Simulation summary

crystal, symmetry, method, result
Pd8CuSb2, Immm, r2SCAN, unscreened plasma energy of free electrons 4.55 eV; least unscreened plasma energy over polarisations 4.08 eV; plasmonic quality −ε1/ε2 at 633 nm 0.36; sunlight absorbed by an opaque piece 36 %; daylight through a 10 nm film 26 %; width of hyperbolic range 0.00 eV
PdPbNaO4, C2/c, r2SCAN, "sizes of spin moments (with spin-orbit coupling, Pd) 0.52 μB"
C10H12Cl4MnN2, P-1, r2SCAN+rVV10, electron mass (at 13° from a) 7.5 m_e; electron mass (at 13° from the normal to the ac plane) 20 m_e
CuLa3O6, P2/m, r2SCAN, mean Bader charge (La) 2.12 e; mean Bader charge (Cu) 1.22 e; mean Bader charge (O) -1.26 e
TiV14W, Cmmm, r2SCAN, formation energy 0.01 eV per atom
Co3Mg2Si, R-3m, r2SCAN, elastic constant (C11) 250 GPa; elastic constant (C12) 88.6 GPa; elastic constant (C13) 56.2 GPa; elastic constant (C33) 260 GPa; elastic constant (C44) 66.4 GPa; elastic constant (C14) 17.3 GPa
GaSbO3, Pcca, r2SCAN, volume 13.4 Å³ per atom
Ba3CaAu, Pm-3m, r2SCAN, interband ε2 (0.5 eV) 52; interband ε2 (0.75 eV) 36; interband ε2 (1 eV) 27; interband ε2 (1.25 eV) 27; interband ε2 (1.5 eV) 16; interband ε2 (2 eV) 4.5
BiRh2Y, P4/mmm, r2SCAN, magnetisation 0.074 T; spin polarisation at Fermi level -2 %
AlCu5Sc6, Cmmm, r2SCAN, mean Bader charge (Sc) 1.47 e; mean Bader charge (Cu) -1.53 e; mean Bader charge (Al) -1.20 e
C10H6N2O4S, P-1, r2SCAN+rVV10, mean Bader basin volume (C) 9.3 Å³; mean Bader basin volume (H) 5.0 Å³; mean Bader basin volume (O) 17.2 Å³; mean Bader basin volume (N) 10.3 Å³; mean Bader basin volume (S) 23.3 Å³
AlIrSc, Pnma, r2SCAN, plasma frequency 3.09 eV; rms Fermi velocity 3.15 ×10⁵ m/s; resistivity times mean free path 17.2 ×10⁻¹⁶ Ω m²; lowest plasma frequency 2.51 eV; highest plasma frequency 3.48 eV; resistivity times mean free path along best axis 14.1 ×10⁻¹⁶ Ω m²